Simulation summary

* Bi$_2$CCa$_2$Sc$_2$ [I4/mmm]: r²SCAN formation energy -0.98 eV per atom
* AmBiO$_6$Ra$_2$ [C2/m]: r²SCAN formation energy -2.50 eV per atom
* Al$_3$Gd$_2$Ni$_3$Y [Amm2]: r²SCAN formation energy -0.56 eV per atom
* AmAuBr$_6$ [C2/m]: r²SCAN+rVV10 formation energy -0.93 eV per atom